Calculated properties

PdIn6 (P4/mmm) by BEEF-vdW -> formation energy -0.11 eV/atom
In3Ga2As4Sb (R3m) by optB88-vdW (remark: doubtful: it includes the strain energy of another functional's geometry) -> formation energy -0.18 eV/atom
Sr2MgSe3 (P-3m1) by DFT-PBEsol -> formation energy -1.76 eV/atom
RuW2C2N (Amm2) by DFT-HSE06 -> formation energy 0.03 eV/atom
Nb2OsNiSn2 (I-42d) by DFT-PBEsol -> formation energy -0.25 eV/atom
Zr3CoNi2Si3 (P-62m) by PET-OMat-S (machine-learned potential) -> formation energy -0.78 eV/atom
MgCdZn2Te4 (R3m) by DFT-r2SCAN -> formation energy -0.67 eV/atom
TaZn2Al (P4/mmm) by PET-OMAD-S (machine-learned potential) -> formation energy -0.19 eV/atom
HfRhNiCu (Pmmm) by MS-PBEl -> formation energy -0.57 eV/atom
GaSeF (C2/m) by SG4 (remark: doubtful: it includes the strain energy of another functional's geometry) -> formation energy -1.36 eV/atom
Ge2BiAsSe5 (Cm) by DFT-r2SCAN -> formation energy -0.17 eV/atom
B4PBiSb2 (R3m) by DFT-PBEsol -> formation energy 0.41 eV/atom